Q: What does RPBE on r²SCAN geometries give for amorphous Ti42C17N41 with one Ti atom replaced by Ge (avg. over sites) (remark: not checked against measurements; a learned potential made the glass; some hops end in hardly any well; some hops differ from the host atom's; sites were chosen for an easy hop of the host's atom)?
A: The Q − Q_self for the vacancy hop, with Ti as the self-diffusing atom (barrier difference less binding) is -1.02 eV.

Task: estimate the RPBE on r²SCAN geometries result for amorphous Ti42Si8N50 with one Ti atom replaced by Cu (avg. over sites) (remark: not checked against measurements; a learned potential made the glass; other atoms move most in some hops; some hops end in hardly any well; some hops differ from the host atom's; sites were chosen for an easy hop of the host's atom).
Answer: Q − Q_self for the vacancy hop, with Ti as the self-diffusing atom (barrier difference less binding) -0.75 eV

Q: What does PBEsol on r²SCAN geometries give for amorphous Ti42C17N41 with one Ti atom replaced by Si (avg. over sites) (remark: not checked against measurements; a learned potential made the glass; some hops end in hardly any well; some hops differ from the host atom's; sites were chosen for an easy hop of the host's atom)?
A: The Q − Q_self for the vacancy hop, with Ti as the self-diffusing atom (barrier difference less binding) is -0.42 eV.